DFT results

clean TiN(100) surface, reaction [CH3O3S]* + Mo(CO)6 → [CH3O3S]Mo(CO)5* + CO at a full inhibitor layer of methanesulfonic acid (bound by MeSO3H → CH3SO3* + ½ H2; 5.6 per nm²), less one molecule per cell,, 1.78 nm² periodic slab, gas held at 10 Pa
functional: transition-state theory on r²SCAN+rVV10
remark: not checked against measurements; with estimated vibrations
activation energy for reaction out of the adsorbed state from the Arrhenius equation at 250 °C: 1.38 eV
log10 of the forward prefactor in s⁻¹ at 250 °C, with the adsorbed state as the initial state: 10.6
log k (base 10, k in s⁻¹) for the surface reaction from the adsorbed state at 250 °C: -2.7
log10 k_r (reverse reaction, k_r in s⁻¹) at 250 °C: 3.9
Arrhenius activation energy for desorption of the gaseous product at 250 °C: 0.93 eV
log10 of the prefactor of desorption of the gaseous product in s⁻¹ at 250 °C: 17.4

bare tungsten(110), MoO2Br2 adsorbed on a full inhibitor layer of butanethiol (bound by BuSH → C4H9S* + ½ H2; 6.1 per nm²), simulation cell cross-section 1.48 nm²
functional: transition-state theory on optB88-vdW//r²SCAN+rVV10
remark: not checked against measurements; the adsorbed precursor is ionized, so this holds only at about one per cell; with estimated vibrations
Arrhenius activation energy of molecular desorption at 400 °C: 0.69 eV
base-10 logarithm of the rate constant for desorption of the intact molecule in s⁻¹ at 250 °C: 10.3
base-10 logarithm of the rate constant for desorption of the intact molecule in s⁻¹ at 400 °C: 11.8
base-10 logarithm of the rate constant for desorption of the intact molecule in s⁻¹ at 550 °C: 12.7

bare amorphous HfO2, tetrakis(dimethylamido)hafnium adsorbed on a full inhibitor layer of butanethiol (bound by BuSH → C4H9S* + H*; 0.8 per nm²), 1.19 nm² cell
functional: r²SCAN+rVV10
remark: not checked against measurements; one patch of a glass that a learned potential made
energy of molecular adsorption, with negative values meaning bound: -3.26 eV

α-cristobalite SiO2(101) with a surface Si-H density of 4.9 nm⁻², reaction Si-H* + Hf(MeCp)2Me(OMe) → Si-Hf(MeCp)2(OMe)* + CH4 (Hf(MeCp)2Me(OMe) = methoxo(methyl)bis(methylcyclopentadienyl)hafnium), simulation cell cross-section 1.63 nm²
functional: r²SCAN+rVV10
remark: not checked against measurements
reaction energy from the separated reactants to the adsorbed products: -0.95 eV
ΔE_r for non-interacting reactants going to non-interacting products: -0.79 eV
by-product desorption energy: 0.17 eV

Ru(0001) + (2×2)-O_hcp at θ = 1/4, MoO2Cl2 adsorbed on a full inhibitor layer of (dimethylamino)trimethylsilane (bound by SiMe3(NMe2) → SiC3H9* + C2H6N*; 1.1 per nm²), less one molecule per cell,, 1.76 nm² periodic slab, gas held at 10 Pa
functional: transition-state theory on r²SCAN+rVV10
remark: not checked against measurements; with estimated vibrations
log10 of the equilibrium site occupancy (fraction of sites) by the intact molecule at 400 °C, neglecting reactions: 0.0

bare copper(111), reaction Ru(tmm)(CO)3 → Ru(tmm)(CO)2* + CO* (Ru(tmm)(CO)3 = tricarbonyl(trimethylenemethane)ruthenium) at a full inhibitor layer of iodoethane (bound by EtI → C2H5* + I*; 2.7 per nm²), 1.48 nm² periodic slab, gas held at 10 Pa
functional: transition-state theory on r²SCAN+rVV10
remark: not checked against measurements; from a constrained structure, not a true saddle; with estimated vibrations
log10 of the forward prefactor in s⁻¹ at 250 °C, with the adsorbed state as the initial state: 12.6
log k (base 10, k in s⁻¹) for the surface reaction from the adsorbed state at 250 °C: 0.5
log10 k_r (reverse reaction, k_r in s⁻¹) at 250 °C: 3.9
log10(forward TOF / s⁻¹) at 250 °C, without the back reaction: -9.5